Simulation summary

With r2SCAN, for one domain at 0 K, we obtain for In2AlF9 (space group P321, No. 150) a size of the longitudinal piezoelectric coefficient d along c of 0.0 pC/N.

Calculations on LiCaLaN2 (space group P3m1, No. 156) with r2SCAN+rVV10, for one domain at 0 K yield a size of the longitudinal piezoelectric coefficient d along c of 25.0 pC/N.

Calculations on Li2HgCl4 (space group I-42m, No. 121) with PBEsol, for one domain at 0 K yield a size of the longitudinal piezoelectric coefficient d along c of 0.0 pC/N.

Calculations on K2NbO3F (space group I4mm, No. 107) with r2SCAN+rVV10, for one domain at 0 K yield a size of the longitudinal piezoelectric coefficient d along c of 6.2 pC/N.

Calculations on Na2CdSnS4 (space group Pc, No. 7) with r2SCAN, for one domain at 0 K yield a size of the longitudinal piezoelectric coefficient d along c of 29.2 pC/N.

With r2SCAN, for one domain at 0 K, we obtain for SbAsF6 (space group Fdd2, No. 43) a size of the longitudinal piezoelectric coefficient d along c of 17.1 pC/N.

With r2SCAN+rVV10, for one domain at 0 K, we obtain for Na3SCl (space group R3c) a size of the longitudinal piezoelectric coefficient d along c of 9.2 pC/N.

With r2SCAN+rVV10, for one domain at 0 K, we obtain for LiTlCl4 (space group I-4, No. 82) a size of the longitudinal piezoelectric coefficient d along c of 0.0 pC/N.

Calculations on SrMgTaN3 (space group Cc, No. 9) with r2SCAN, for one domain at 0 K yield a size of the longitudinal piezoelectric coefficient d along c of 7.1 pC/N.

With r2SCAN+rVV10, for one domain at 0 K, we obtain for CsZn2Cl5 (space group P31m, No. 157) a size of the longitudinal piezoelectric coefficient d along c of 13.4 pC/N.

With r2SCAN, for one domain at 0 K, we obtain for Li2ZrTeO6 (space group R3, No. 146) a size of the longitudinal piezoelectric coefficient d along c of 0.6 pC/N.

Calculations on CsLi2Cl3 (space group Imm2) with r2SCAN, for one domain at 0 K yield a size of the longitudinal piezoelectric coefficient d along c of 45.2 pC/N.

With r2SCAN, for one domain at 0 K, we obtain for Li5Nb5W3O24 (space group R3, No. 146) a size of the longitudinal piezoelectric coefficient d along c of 9.3 pC/N.

Calculations on Li3BiBrCl5 (space group P1, No. 1) with r2SCAN, for one domain at 0 K yield a size of the longitudinal piezoelectric coefficient d along c of 8.2 pC/N.

With r2SCAN, for one domain at 0 K, we obtain for LuBiMoO6 (space group Pca2_1, No. 29) a size of the longitudinal piezoelectric coefficient d along c of 9.4 pC/N.

Calculations on Li7TaO6 (space group R3, No. 146) with r2SCAN, for one domain at 0 K yield a size of the longitudinal piezoelectric coefficient d along c of 0.0 pC/N.